Computed values

gas-phase dissociation Ru(acac)(CO)2⁻ → Ru(CO)2⁻ + acac, acac: acetylacetonato
functional: ωB97M-V//ωB97X-D3(BJ)
remark: not checked against measurements
dissociation energy at 0 K: 4.96 eV

the gas-phase dissociation Co(SiH3)(CO)⁺ → Co(SiH3)⁺ + CO
functional: ωB97M-V//ωB97X-D3(BJ)
remark: not checked against measurements; spin-contaminated
dissociation energy at 0 K: 1.32 eV

gas-phase dissociation IrCp(thf)⁺ → IrCp⁺ + THF, thf: tetrahydrofuran
functional: ωB97M-V//ωB97X-D3(BJ)
remark: not checked against measurements
dissociation energy at 0 K: 2.31 eV

gas-phase dissociation AlH2Me⁻ → AlH2⁻ + CH3
functional: ωB97M-V//ωB97X-D3(BJ)
remark: not checked against measurements
dissociation energy at 0 K: 2.53 eV

reaction WHF$_3$⁺(g) → WHF$_2$(g) + F⁺(g)
functional: ωB97M-V//ωB97X-D3(BJ)
remark: not checked against measurements; a ground state's spin is unsure
dissociation energy at 0 K: 14.37 eV

gas-phase dissociation SnCl3(OSiMe3)⁺ → SnCl2(OSiMe3) + Cl⁺
functional: ωB97M-V//ωB97X-D3(BJ)
remark: not checked against measurements
dissociation energy at 0 K: 7.30 eV

gas-phase dissociation GaMe3(PH3)⁻ → GaMe2(PH3) + CH3⁻
functional: ωB97M-V//ωB97X-D3(BJ)
remark: not checked against measurements; the ion is at best metastable; a dipole-bound anion wouldn't show in this basis
dissociation energy at 0 K: 2.95 eV

the gas-phase dissociation ZrF4(NH3)⁺ (in loosely held pieces) → ZrF3(NH3)⁺ + F
functional: ωB97M-V//ωB97X-D3(BJ)
remark: not checked against measurements
dissociation energy at 0 K: 2.32 eV

gas-phase dissociation Al(MeCp)Me2⁺ → Al(MeCp)Me + CH3⁺
functional: ωB97M-V//ωB97X-D3(BJ)
remark: not checked against measurements
dissociation energy at 0 K: 5.50 eV

loss of OH⁺ from gaseous W(OH)3⁺ to leave neutral W(OH)2
functional: ωB97M-V//ωB97X-D3(BJ)
remark: not checked against measurements; a ground state's spin is unsure
dissociation energy at 0 K: 10.84 eV

gas-phase dissociation Ti(OtBu)2⁻ → Ti(OtBu) + OtBu⁻
functional: ωB97M-V//ωB97X-D3(BJ)
remark: not checked against measurements; a ground state's spin is unsure
dissociation energy at 0 K: 3.85 eV

the gas-phase dissociation CH2FCF3⁺ → CF3CH2⁺ (rearranged) + F, parent molecule: 1,1,1,2-tetrafluoroethane
functional: ωB97M-V//ωB97X-D3(BJ)
remark: not checked against measurements
dissociation energy at 0 K: 1.67 eV